Computed values

* single Bi adatom on bare W-terminated WC(0001): RPBE (remark: the same calculation in r2SCAN+rVV10 missed its lab check on barriers) minimum activation energy for surface diffusion by hopping 0.390 eV
* zincblende gallium monoarsenide, interstitial Ti atom (Tiᵢ), charge +1, spin 3/2, about Td symmetry, nucleus: As with 4 Ga at 2.46 to 2.53 Å and 1 Ti at 2.85 Å, 2.85 Å from the atom with the most spin, mean of 6 alike: PBEsol on HSE06 geometries (remark: the isotropic part lacks core polarization; in a test radical the isotropic part was over 25% off the all-electron value) ⁷⁵As isotropic hfcc -2.74 MHz, ⁷⁵As dipolar hyperfine coupling A_dip (A∥ = A_iso + 2A_dip) 8.54 MHz
* TiTaN2 (I41/amd), Sn on Ta's site, an ordered alloy: RPBE on r²SCAN geometries (remark: not checked against measurements) heat of solution of tin (references: bulk Sn and bulk Ta) 4.81 eV
* amorphous In-Ga-Zn oxide (In:Ga:Zn = 2:3:1), Zn atom (bonded to 3 O; to 4 O without the defect; 1.77 Å from the defect) at an O vacancy (charge 0; the missing O was bonded to 1 In, 1 Ga and 2 Zn; nearest metals Ga at 1.3 Å, Zn at 1.8 Å, Zn at 1.9 Å, In at 2.4 Å and In at 3.3 Å): HSE06 on r²SCAN geometries (remark: such values missed their lab check; a learned potential made the glass) ⁶⁷Zn NMR quadrupolar coupling parameter C_Q 12.2 MHz
* gas-phase ligand exchange between Ga(CH₃)₃ and GeH₄ to form GaH(CH₃)₂ and GeH₃CH₃: r²SCAN-D4//ωB97X-D3(BJ) (remark: not checked against measurements) ΔHr(T = 298 K) 5.8 kJ/mol
* OH-functionalized amorphous SiO₂ (4.1 groups/nm²), reaction O-H* + O-SnMe(NMe2)2* → (O)2SnMe(NMe2)* + HNMe2 (later ligand exchange; following O-H* + SnMe(NMe2)3 → O-SnMe(NMe2)2* + HNMe2; the grafted Sn is bonded to one O of the surface), in-plane supercell area of 1.45 nm²: transition-state theory on HSE06-D3(BJ)//r²SCAN+rVV10 with a ωB97M-V cluster correction (remark: r2SCAN+rVV10 missed its lab check on barriers; a higher saddle may lie on the way; one patch of a glass that a learned potential made; the products lie above the transition state) lg(k/s⁻¹) for passage through the transition state at 100 °C 5.5, lg(k/s⁻¹) for passage through the transition state at 200 °C 6.9, lg(k/s⁻¹) for passage through the transition state at 300 °C 7.8, lg(k/s⁻¹) for passage through the transition state at 400 °C 8.4
* cyclo[CCH(O)CH₂CH₂CCHCH₂CH₂]* + O* → cyclo[CCCH₂CH₂CCH(O)CH₂CH₂]* + OH* on Ir(100): optB88-vdW//rev-vdW-DF2 (remark: not checked against measurements) ΔE_rxn (species adsorbed separately) -0.45 eV
* zinc-blende InP (F-43m), Mg on In's site next to P on In's site, charge +1, Cs symmetry: PBEsol at r²SCAN's lattice (remark: further local modes may be missing) mean separation of the defect's phosphorus atom from 4 neighbouring phosphorus atoms in a cell of 64 lattice sites sampled at one k-point 2.266 Å, average Mg–P bond length (3 bonds of the defect Mg, 64-site supercell, single k-point) 2.521 Å